Task: estimate the DFT-r2SCAN result for triclinic Ga₇As₃O₁₈ (space group P-1, no. 2).
Answer: ΔHf -1.75 eV/atom

Task: estimate the r²SCAN+rVV10 result for orthorhombic ordered AlSb₀.₅As₀.₅ (space group Pmc2₁, no. 26).
Answer: ΔHf -0.39 eV/atom

Task: estimate the DFT-r2SCAN result for Ti4C3Bi (space group C2/m).
Answer: ΔHf -0.82 eV/atom

Q: What does DFT-r2SCAN give for YBiTe (space group P4/nmm)?
A: The ΔHf is -1.18 eV/atom.